Computed values

Zr3Te (No. 123), P replacing Te (PTe), 1 of 8 replaced
functional: DFT (r2SCAN)
density of states within about 0.4 eV of the Fermi energy: 0.832 states/eV per atom

MnYB4 (No. 55)
functional: BEEF-vdW
density of states within about 0.4 eV of the Fermi energy: 0.299 states/eV per atom
spin polarisation of the electronic states near the Fermi level: 3.43 %
largest local magnetic moment (spin contribution): 0.993 μB

HgSbP (No. 156), S replacing Sb (SSb), 1 of 9 replaced
functional: hybrid DFT (HSE06)
density of states within about 0.4 eV of the Fermi energy: 0.283 states/eV per atom

NiCo6Si7 (No. 12), neutral Co vacancy (VCo) (site 1 of 3), 28-site supercell
functional: hybrid DFT (HSE06)
density of states within about 0.4 eV of the Fermi energy: 0.152 states/eV per atom
spin polarisation of the electronic states near the Fermi level: 7.10 %
M_tot per cell: 9.046 μB
largest local magnetic moment (spin contribution): 1.181 μB

CaHf3N4 (P63/mmc), Cd substituting for Ca, 1 in 6
functional: r2SCAN+SOC
density of states within about 0.4 eV of the Fermi energy: 0.232 states/eV per atom

Y2Pt3PdGa2 (P3m1)
functional: DFT (r2SCAN)
density of states within about 0.4 eV of the Fermi energy: 0.470 states/eV per atom

In3GaBi4 (P-43m), Zn substituting for Ga, 1 in 4
functional: hybrid DFT (HSE06)
density of states within about 0.4 eV of the Fermi energy: 0.371 states/eV per atom

Rh3Ir3Mo2 (No. 187), neutral interstitial N atom (N_i), 24-site supercell
functional: DFT (r2SCAN)
density of states within about 0.4 eV of the Fermi energy: 0.742 states/eV per atom

hexagonal Ga3Pu, Zn replacing Ga (ZnGa), 1 of 18 replaced
functional: hybrid DFT (HSE06)
remark: not the ground state
density of states within about 0.4 eV of the Fermi energy: 0.307 states/eV per atom
spin polarisation of the electronic states near the Fermi level: -2.21 %
M_tot per cell: 30.06 μB
largest local magnetic moment (spin contribution): 4.743 μB

CdPt2Ga (Fmmm)
functional: DFT-PBEsol
density of states within about 0.4 eV of the Fermi energy: 0.291 states/eV per atom

gamma-Nb5Si3
functional: r2SCAN-L
density of states within about 0.4 eV of the Fermi energy: 0.694 states/eV per atom

HfSrB2C2 (No. 164), neutral C vacancy (VC), 24-site supercell
functional: DFT (r2SCAN)
density of states within about 0.4 eV of the Fermi energy: 0.267 states/eV per atom

Ca2Ir3RhP4 (C222), Te substituting for P (site 1 of 3), 1 in 12
functional: v2-sregTM
density of states within about 0.4 eV of the Fermi energy: 0.475 states/eV per atom

MoNb2Ta4 (No. 65)
functional: hybrid DFT (HSE06)
density of states within about 0.4 eV of the Fermi energy: 0.668 states/eV per atom
shear modulus (VRH average): 55.76 GPa
polycrystalline Young's modulus (Hill): 153.4 GPa
frequency of the highest optical mode at Γ in the computed cell: 323.6 cm-1
energy of mixing ΔE_mix (reference states: Ta4Nb3 and Ta4Mo3, both in space group P6/mmm): -11.36 meV per atom
Poisson's ratio (Voigt–Reuss–Hill average): 0.376

Ag4Zn (No. 71)
functional: DFT-PBEsol
density of states within about 0.4 eV of the Fermi energy: 0.274 states/eV per atom

Rh3NiZn4 (P4/mmm), Ir substituting for Rh (8-fold site), 1 in 12
functional: TM
remark: doubtful
density of states within about 0.4 eV of the Fermi energy: 0.611 states/eV per atom

NbZrN2 (No. 186), Hf replacing Zr (HfZr), doped with 12.5% hafnium
functional: hybrid DFT (HSE06)
remark: doubtful: the cells may differ in a second way, such as a distortion that only some of them made, so their differences needn't come from the stated change
density of states within about 0.4 eV of the Fermi energy: 0.276 states/eV per atom

Ti4C2AsP (No. 187), neutral interstitial Ti (Ti_i), 32-site supercell
functional: AM05
density of states within about 0.4 eV of the Fermi energy: 0.446 states/eV per atom

Al6NiRu3 (No. 38)
functional: r2SCAN+SOC
density of states within about 0.4 eV of the Fermi energy: 0.315 states/eV per atom

Ti2CuTe4 (No. 141), In replacing Cu (InCu), 1 of 4 replaced
functional: hybrid DFT (HSE06)
remark: doubtful: the cells may be in different spin or electronic states, so their differences needn't come from the stated change
density of states within about 0.4 eV of the Fermi energy: 0.160 states/eV per atom
spin polarisation of the electronic states near the Fermi level: 57.15 %
M_tot per cell: 6.014 μB
largest local magnetic moment (spin contribution): 0.946 μB

V2Ta Laves phase (No. 227), Cd replacing vanadium (Cd_V), 1 of 16 replaced
functional: MS-B86bl
density of states within about 0.4 eV of the Fermi energy: 0.909 states/eV per atom

MgSc2CSb (P2/m)
functional: OFR2
density of states within about 0.4 eV of the Fermi energy: 0.466 states/eV per atom

Rh3IrGe4 (Pm), neutral C interstitial, 32-atom cell
functional: r2SCAN+SOC
density of states within about 0.4 eV of the Fermi energy: 0.271 states/eV per atom

CuAg2 (No. 164), Li replacing Ag (LiAg) (site 1 of 3), 1 of 24 replaced
functional: vdW-DF-cx
density of states within about 0.4 eV of the Fermi energy: 0.276 states/eV per atom